At the r2SCAN+rVV10 level, the reaction OH* + Hthd → thd* + H2O (Hthd = 2,2,6,6-tetramethyl-3,5-heptanedione (enol)) on a-Al₂O₃ with an OH site density of 7.2 sites/nm² (surface cell area 2.22 nm²) (remark: not checked against measurements; one patch of a glass that a learned potential made; the slab has a lower form) shows a reaction energy (from the separated reactants to the adsorbed products) of -1.33 eV, a reaction energy (from the separated reactants to the separated products) of -0.52 eV and a desorption energy of the gaseous product of 0.81 eV.
At the rev-vdW-DF2 level, the reaction Ni(tmeda)(CH3)Cl* → Ni(tmeda)Cl* + CH3* on Al/Ni-terminated NiAl(110) (tmeda: tetramethylethylenediamine) (remark: this method puts whole depositions too far uphill; a bond is so stretched that an adsorbate may be little more than its pieces) shows a reaction energy (each species adsorbed separately) of -0.72 eV.
At the r2SCAN+rVV10 level, the etch step *W + *O → WO(g) (the W is an adatom, and takes O from the terrace) on W(110) + 0.9 O nm⁻² (terrace) (1.13 nm² supercell) (remark: not checked against measurements) shows a reaction energy (to the adsorbed products, before desorption) of 0.81 eV and a reaction energy (to the adsorbed product in its lowest form found) of 0.63 eV.
At the RPBE//rev-vdW-DF2 level, the reaction CCCC* → 2 C2* on Si-terminated C54-TiSi2(111) (remark: not checked against measurements; the surface itself rearranges) shows a reaction energy (each species adsorbed separately) of 0.27 eV.
According to rev-vdW-DF2//r2SCAN+rVV10, the reaction Hf(NEtMe)4 → C12H31HfN4* + H* (by C-H scission; Hf(NEtMe)4 = tetrakis(ethylmethylamido)hafnium) at a full inhibitor layer of acetylacetone (enol) (bound by Hacac → C5H7O2* + ½ H2; 2.7 per nm²) on bare Cu(111) (1.48 nm² cell) (remark: not checked against measurements; a product has no bond to the surface, and might desorb; the inhibitors move aside, over an unknown barrier) has a reaction energy (from the separated reactants to the adsorbed products) of 0.37 eV.
At the RPBE//r2SCAN+rVV10 level, the reaction aniline → NHPh* + H* (by N-H scission, on the surface's metal atoms) on O-precovered Mo(110) (θ = 0.5 ML, threefold hollows, 2×1 structure) (surface cell area 1.12 nm²) (remark: not checked against measurements) shows a reaction energy (from the separated reactants to the adsorbed products) of 0.23 eV.
At the RPBE//rev-vdW-DF2 level, the reaction NH₃* + I* → NH₂* + HI* on Al-terminated γ-TiAl(110) (remark: not checked against measurements) shows a reaction energy (each species adsorbed separately) of 1.15 eV.
At the RPBE//r2SCAN+rVV10 level, the reaction H* + H* → H2(g) (recombinative desorption) at neighbouring atoms of two dimers in one row (Ge-H and Ge-H) on otherwise clean Si(001)-2×1, with its top three layers of Ge (2.36 nm² supercell) (remark: not checked against measurements; a state with two lone dangling bonds may have a lower, spin-polarized form) shows a reaction energy (to the separated products) of 0.41 eV and a reaction energy (to the adsorbed products, before desorption) of 0.68 eV.
At the rev-vdW-DF2 on r2SCAN+rVV10 geometries level, the reaction Al-N + HCl → Al-Cl + H-N of one molecule with one Al-N bond in amorphous AlN (at one 1.89 Å bond picked as typical, with the attacked Al bonded to 4 N, and the leaving N to 4 Al at angles of 100°, 121° and 122° to the bond) (remark: the same calculation in r2SCAN+rVV10 missed its lab check on reaction energies; a learned potential made the glass; other bonds change too; the search is unsure in glasses with a metal; the molecule falls apart with no barrier; the attacked bond doesn't fully break) shows a reaction energy (from the free gas and the empty glass, negative if favourable) of 2.55 eV.
At the r2SCAN+rVV10//rev-vdW-DF2 level, PF₃_ad → PF₂_ad + F_ad on RhSi(011) (MnP-type, Si-terminated, axes b < a < c) (remark: not checked against measurements) shows a reaction energy (each species adsorbed separately) of -0.85 eV.
According to r2SCAN+rVV10//rev-vdW-DF2, the reaction Al(C2H5)Cl* → Al(C2H5)* + Cl* on Al-terminated RuAl(100) (remark: this method puts whole depositions too far uphill) has a reaction energy (each species adsorbed separately) of 0.63 eV.
According to r2SCAN+rVV10//rev-vdW-DF2, the reaction CCHCHC(CH)CHC* + O* → CCHCHC(C)CHC* + OH* on Ru(0001) (remark: not checked against measurements) has a reaction energy (each species adsorbed separately) of 0.54 eV.
According to ωB97M-V//r2SCAN+rVV10 with a CCSD(T) cluster correction, the reaction SiCl2(g) → SiCl2* (addition to dangling bonds; one Si atom bonds to the bare site) at a bare C atom on otherwise H-terminated 4H-SiC(0001̄) (neighbouring C atom carrying H, lateral cell area 0.98 nm²) (remark: not checked against measurements) has a reaction energy (from the separated reactants to the product) of -2.60 eV.
According to ωB97M-V//r2SCAN+rVV10, the reaction [C5H9O2]* + Ru(tmm)(CO)3 → [C5H9O2]Ru(tmm)(CO)2* + CO (Ru(tmm)(CO)3 = tricarbonyl(trimethylenemethane)ruthenium) at a full inhibitor layer of pivalic acid (bound by tBuCOOH + OH* → C5H9O2* + H2O; 2.8 per nm²), less one molecule per cell, on a-SiO₂ with an OH site density of 4.1 sites/nm² (surface cell area 1.45 nm²) (remark: not checked against measurements; one patch of a glass that a learned potential made; the slab has a lower form) has a reaction energy (from the separated reactants to the adsorbed products) of 0.54 eV and a reaction energy (from the separated reactants to the separated products) of 0.77 eV.
According to rev-vdW-DF2, the surface reaction CH₃NCHC(CH₂)OH* → CH₃NCHC(CH₂)O* + H* on the Ni-terminated δ-Ni₂Si(100) surface (axes b < a < c) (remark: not checked against measurements) has a reaction energy (each species adsorbed separately) of -0.31 eV.
At the r2SCAN+rVV10//rev-vdW-DF2 level, Rh(CH₂CHCCH₂)(ads) → Rh(ads) + CH₂CHCCH₂(ads) on Rh(111) (remark: this method puts whole depositions too far uphill; the slab's lower magnetic state isn't used) shows a reaction energy (each species adsorbed separately) of 0.25 eV.
At the ωB97M-V//r2SCAN+rVV10 level, the reaction Ru(tmm)(CO)3 → Ru(tmm)(CO)2* + CO (Ru(tmm)(CO)3 = tricarbonyl(trimethylenemethane)ruthenium) at a full inhibitor layer of trichloro(propyl)silane (bound by Si(nPr)Cl3 + H* → SiC3H7Cl2* + HCl; 2.6 per nm²) on amorphous Si3N4 with 4.3 NH2 and 4.3 NH per nm² (1.16 nm² cell) (remark: not checked against measurements; its edge-sharing tetrahedra may be unusually reactive; one patch of a glass that a learned potential made; the slab has a lower form) shows a reaction energy (from the separated reactants to the adsorbed products) of 0.80 eV and a reaction energy (from the separated reactants to the separated products) of 0.99 eV.
At the rev-vdW-DF2//r2SCAN+rVV10 level, the ligand transfer F* + NbCl5 → Cl* + NbFCl4, which hands Cl to a top Hf atom (originally bonded to 5 F and 1 O) on amorphous HfO2 with 6.7 F per nm² (1.19 nm² cell) (remark: not checked against measurements; one patch of a glass that a learned potential made; the ligand ends on another atom; the surface is metastable, as it has a lower form) shows a reaction energy (from the separated reactants to the separated products) of -0.03 eV and a desorption energy of the gaseous product of 0.48 eV.
At the optB88-vdW//r2SCAN+rVV10 level, the reaction MoCl5 → MoCl4* + Cl* at a full inhibitor layer of thiophene (bound by thiophene → C4H3S* + ½ H2; 3.9 per nm²) on clean TiN (100) facet (surface cell area 1.78 nm²) (remark: not checked against measurements) shows a reaction energy (from the separated reactants to the adsorbed products) of -1.68 eV.
At the rev-vdW-DF2 level, the dissociation of adsorbed BHF into adsorbed BF and H on Ir(111) (remark: not checked against measurements) shows a reaction energy (each species adsorbed separately) of -1.43 eV.
At the HSE06-D3(BJ)//r2SCAN+rVV10 with a ωB97M-V cluster correction level, the etch step (*Si)3Si(OH) + HBr(g) → (*Si)3SiBr + H2O(g) (HBr replacing OH) on Si(111), with one OH on each top Si atom (1.15 nm² cell) (remark: not checked against measurements) shows a reaction energy (from the separated reactants to the separated products) of -0.34 eV, a reaction energy (from the separated reactants to the adsorbed products, before desorption) of -0.51 eV and a desorption energy of the gaseous product of 0.16 eV.
According to r2SCAN+rVV10//rev-vdW-DF2, Ti(C₂H₅)Br₃* + H* → TiBr₃* + C₂H₆* on Al-terminated Al₃Ti(110) (remark: this method puts whole depositions too far uphill; may include the slab's own magnetism; the program warned about an electronic state) has a reaction energy (each species adsorbed separately) of -0.39 eV.
According to r2SCAN+rVV10//rev-vdW-DF2, AlH₃* + CoCl₂* → AlH₃Cl* + CoCl* on CoAl(110) (Al/Co termination) (remark: this method puts whole depositions too far uphill; the energy of spin polarization is rev-vdW-DF2's; the program warned about an electronic state; the slab's lower magnetic state isn't used) has a reaction energy (each species adsorbed separately) of -0.11 eV.
At the r2SCAN+rVV10//rev-vdW-DF2 level, the MoF* + H* → Mo* + HF* step on the Si-terminated (112) facet of tetragonal MoSi₂ (remark: this method puts whole depositions too far uphill) shows a reaction energy (each species adsorbed separately) of 2.22 eV.